Computed values

Task: estimate the r2SCAN+rVV10 result for the reaction O-H* + RuCp2 → O-Ru(C5H5)* + CpH (RuCp2 = bis(cyclopentadienyl)ruthenium) on OH-terminated wz-CoO(0001), 5.7 bridge-bonded OH per nm², a model for cobalt's native oxide (cell footprint 1.40 nm²).
Answer: r(Ru–O) for the bond formed, product structure 2.00 Å

Q: What does r2SCAN+rVV10 give for the reaction Ru(EtCp)2 → Ru(EtCp)* + EtCp* (Ru(EtCp)2 = bis(ethylcyclopentadienyl)ruthenium) on Cu2O(100) with 5.6 bridging OH/nm² (model of native copper oxide) (cell footprint 1.43 nm²)?
A: The r(Ru–O) for the bond formed, product structure is 2.27 Å and the r(C–Cu) for the bond formed, product structure is 1.99 Å.

Q: What does r2SCAN+rVV10 give for the reaction O-H* + Ru(EtCp)2 → O-Ru(EtCp)* + EtCpH (Ru(EtCp)2 = bis(ethylcyclopentadienyl)ruthenium) on amorphous Si2N2O substrate exposing 1.7 NH2, 3.4 OH and 3.4 NH sites per square nanometer (cell footprint 1.18 nm²) (remark: its edge-sharing tetrahedra may be unusually reactive; one patch of a glass that a learned potential made; the slab has a lower form)?
A: The r(Ru–O) for the bond formed, product structure is 1.92 Å.

Task: estimate the r2SCAN+rVV10 result for the reaction Ru(tmm)(CO)3 → Ru(tmm)(CO)2* + CO (Ru(tmm)(CO)3 = tricarbonyl(trimethylenemethane)ruthenium) on Mo native oxide, modeled as a-MoO3 with 4.1 OH/nm² (cell footprint 1.46 nm²) (remark: may be too low, as electrons probably enter the slab's coarsely sampled conduction band; one patch of a glass that a learned potential made).
Answer: r(Ru–O) for the bond formed, product structure 2.04 Å

Q: What does r2SCAN+rVV10 give for the reaction Ru(chd)(CO)3 → Ru(chd)(CO)2* + CO (neutral ligand's displacement; chd = 1,3-cyclohexadiene) on hydroxylated (101) surface of α-cristobalite SiO2, 4.9 OH nm⁻², all single silanols (cell cross-section 1.63 nm² parallel to the surface)?
A: The d_Ru-O (new bond, final state) is 2.35 Å.

Q: What does r2SCAN+rVV10 give for the reaction Ru(PhEt)(Et-chd) → Ru(PhEt)* + Et-chd (Ru(PhEt)(Et-chd) = (1-ethyl-1,4-cyclohexadiene)(ethylbenzene)ruthenium) on amorphous HfO2 with 6.7 OH/nm² (cell footprint 1.19 nm²) (remark: one patch of a glass that a learned potential made)?
A: The r(Ru–O) for the bond formed, product structure is 2.29 Å.

Q: What does r2SCAN+rVV10 give for the reaction O-H* + RuCpEt(CO)2 → O-Ru(C5H5)(CO)2* + C2H6 (RuCpEt(CO)2 = dicarbonyl(cyclopentadienyl)(ethyl)ruthenium) on amorphous TiO2 with 4.1 OH/nm² (cell footprint 1.46 nm²) (remark: one patch of a glass that a learned potential made)?
A: The r(Ru–O) for the bond formed, product structure is 2.03 Å.